DFT results

| compound | system | method | remark | result |
|---|---|---|---|---|
| reduced-density amorphous InGaZnO4 (ρ = 4.75 g cm⁻³) | Ga atom (bonded to 5 O at 1.83 to 2.25 Å), quenched structure 7, no defects | HSE06 on r2SCAN geometries | such values missed their lab check; a learned potential made the glass | ⁷¹Ga quadrupole coupling C_Q (eQV_zz/h) -19.3 MHz |
| amorphous In-Ga oxide (In:Ga = 2:1) | Ga atom (bonded to 4 O; 3.14 Å from the defect) at an O vacancy (charge +2; the missing O was bonded to 1 In and 2 Ga; nearest metals Ga at 2.3 Å, Ga at 2.4 Å, In at 2.4 Å, Ga at 3.1 Å and Ga at 3.1 Å) | HSE06 on r2SCAN geometries | such values missed their lab check; a learned potential made the glass; the structure isn't a minimum in HSE06; includes a lasting rearrangement of the glass | ⁷¹Ga quadrupole coupling C_Q (eQV_zz/h) -7.6 MHz |
| a-In-Ga-O (cation ratio In:Ga = 1:1) | Ga atom (bonded to 4 O; 3.86 Å from the defect) at an O vacancy holding one H (charge -1; as H on metal; the missing O was bonded to 3 In and 1 Ga; nearest metals In at 2.0 Å, Ga at 2.1 Å, In at 2.2 Å, In at 2.4 Å and Ga at 3.2 Å) | LAK on r2SCAN geometries | such values missed their lab check; a learned potential made the glass; it may ionize in a larger cell; metals trap two of the electrons, and in HSE06 such forms are almost never as stable as charge +1 | ⁷¹Ga quadrupole coupling C_Q (eQV_zz/h) 6.0 MHz |
| a-Ga2O3 | Ga atom (bonded to 5 O at 1.90 to 1.97 Å), quenched structure 4, no defects | LAK on r2SCAN geometries | such values missed their lab check; a learned potential made the glass | ⁷¹Ga quadrupole coupling C_Q (eQV_zz/h) -14.8 MHz |
| a-Ga-Zn-O (cation ratio Ga:Zn = 5:1) | Ga atom (bonded to 4 O; 3.66 Å from the defect) at an O vacancy holding one H (charge -1; as H on metal; the missing O was bonded to 2 Ga and 1 Zn; nearest metals Ga at 1.2 Å, Ga at 1.8 Å, Zn at 2.5 Å, Ga at 3.3 Å and Ga at 3.3 Å) | r²SCAN | such values missed their lab check; a learned potential made the glass; metals trap two of the electrons, and in HSE06 such forms are almost never as stable as charge +1 | ⁷¹Ga quadrupole coupling C_Q (eQV_zz/h) 16.0 MHz; asymmetry parameter η of the electric field gradient tensor 0.22 |
| amorphous mixed oxide of indium, gallium and zinc in the atomic proportions 2:2:1 | Ga atom (bonded to 4 O; 3.75 Å from the defect) at interstitial H (charge +1; as a hydroxyl; nearest metals Ga at 2.2 Å, Ga at 2.5 Å, Ga at 2.7 Å, In at 2.8 Å and Ga at 3.3 Å) | LAK on r2SCAN geometries | such values missed their lab check; a learned potential made the glass | ⁷¹Ga quadrupole coupling C_Q (eQV_zz/h) -13.2 MHz |
| amorphous mixed oxide of indium, gallium and zinc in the atomic proportions 1:3:2 | Ga atom (bonded to 5 O; 2.93 Å from the defect) at an O vacancy holding one H (charge +1; as H on metal; the missing O was bonded to 3 Ga and 1 Zn; nearest metals Ga at 1.8 Å, Ga at 2.2 Å, Ga at 2.3 Å, Zn at 2.3 Å and Ga at 2.9 Å) | HSE06 on r2SCAN geometries | such values missed their lab check; a learned potential made the glass | ⁷¹Ga quadrupole coupling C_Q (eQV_zz/h) -22.5 MHz |
| amorphous mixed oxide of indium, gallium and zinc in the atomic proportions 2:1:1 | Ga atom (bonded to 5 O; 3.56 Å from the defect) at interstitial H (charge +1; as a hydroxyl; nearest metals Zn at 2.5 Å, In at 2.6 Å, In at 2.7 Å, In at 2.9 Å and In at 3.2 Å) | r²SCAN | such values missed their lab check; a learned potential made the glass | ⁷¹Ga quadrupole coupling C_Q (eQV_zz/h) 13.0 MHz; asymmetry parameter η of the electric field gradient tensor 0.61 |